Calculated properties

Task: estimate the DFT-r2SCAN result for NbRu5Si4 in P4/mmm.
Answer: average QTAIM atomic volume of Nb 13.7 Å^3, average QTAIM atomic volume of Ru 15.7 Å^3 and average QTAIM atomic volume of Si 9.5 Å^3

Task: estimate the DFT-r2SCAN result for SrCu4SbP2 in P4/mmm.
Answer: average QTAIM atomic volume of Sr 18.0 Å^3, average QTAIM atomic volume of Cu 13.8 Å^3, average QTAIM atomic volume of Sb 25.0 Å^3 and average QTAIM atomic volume of P 22.0 Å^3

Q: What does DFT-r2SCAN give for BaCuP in P63/mmc?
A: The average QTAIM atomic volume of Ba is 25.9 Å^3, the average QTAIM atomic volume of Cu is 17.2 Å^3 and the average QTAIM atomic volume of P is 26.7 Å^3.

Q: What does DFT-r2SCAN give for RhIrIn4 in P4/mmm?
A: The average QTAIM atomic volume of Rh is 19.7 Å^3, the average QTAIM atomic volume of Ir is 23.0 Å^3 and the average QTAIM atomic volume of In is 21.2 Å^3.

Q: What does DFT-r2SCAN give for BaMoFeP2 in I-4m2?
A: The average QTAIM atomic volume of Ba is 25.6 Å^3, the average QTAIM atomic volume of Mo is 16.0 Å^3, the average QTAIM atomic volume of Fe is 12.6 Å^3 and the average QTAIM atomic volume of P is 23.1 Å^3.

Task: estimate the r2SCAN+U+rVV10 result for MnIn2I4 in P21/m.
Answer: average QTAIM atomic volume of Mn 15.8 Å^3, average QTAIM atomic volume of In 32.0 Å^3 and average QTAIM atomic volume of I 48.8 Å^3

Q: What does DFT-r2SCAN give for RhPtAuIn in F-43m?
A: The average QTAIM atomic volume of Rh is 16.2 Å^3, the average QTAIM atomic volume of Pt is 18.4 Å^3, the average QTAIM atomic volume of Au is 17.3 Å^3 and the average QTAIM atomic volume of In is 14.0 Å^3.

Task: estimate the r2SCAN+rVV10 result for Rb2PoBr6 in I4/m.
Answer: average QTAIM atomic volume of Rb 29.9 Å^3, average QTAIM atomic volume of Po 20.5 Å^3 and average QTAIM atomic volume of Br 39.1 Å^3

Q: What does DFT-r2SCAN give for MnGe in P63/mmc?
A: The average QTAIM atomic volume of Mn is 12.3 Å^3 and the average QTAIM atomic volume of Ge is 20.3 Å^3.

Q: What does r2SCAN+rVV10 give for NpIBr6 in C2/m?
A: The average QTAIM atomic volume of Np is 18.5 Å^3, the average QTAIM atomic volume of I is 46.8 Å^3 and the average QTAIM atomic volume of Br is 37.5 Å^3.

Q: What does DFT-r2SCAN give for ZrTi5Ru4 in P4/mmm?
A: The average QTAIM atomic volume of Zr is 21.0 Å^3, the average QTAIM atomic volume of Ti is 10.4 Å^3 and the average QTAIM atomic volume of Ru is 20.4 Å^3.

Task: estimate the r2SCAN+rVV10 result for Na2SbBr5 in C2.
Answer: average QTAIM atomic volume of Na 9.5 Å^3, average QTAIM atomic volume of Sb 21.0 Å^3 and average QTAIM atomic volume of Br 41.2 Å^3

Q: What does DFT-r2SCAN give for YbCuGa3 in C2/m?
A: The average QTAIM atomic volume of Yb is 16.7 Å^3, the average QTAIM atomic volume of Cu is 16.8 Å^3 and the average QTAIM atomic volume of Ga is 18.5 Å^3.

Q: What does DFT-r2SCAN give for Mn3AsN in I4/mcm?
A: The average QTAIM atomic volume of Mn is 11.2 Å^3, the average QTAIM atomic volume of As is 23.4 Å^3 and the average QTAIM atomic volume of N is 11.4 Å^3.

Task: estimate the r2SCAN+rVV10 result for Tl2ThBr6 in P21/c.
Answer: average QTAIM atomic volume of Tl 31.7 Å^3, average QTAIM atomic volume of Th 21.0 Å^3 and average QTAIM atomic volume of Br 38.9 Å^3

Task: estimate the r2SCAN+rVV10 result for AuH3SBr3 in Pc.
Answer: average QTAIM atomic volume of Au 21.1 Å^3, average QTAIM atomic volume of H 5.2 Å^3, average QTAIM atomic volume of S 24.6 Å^3 and average QTAIM atomic volume of Br 33.7 Å^3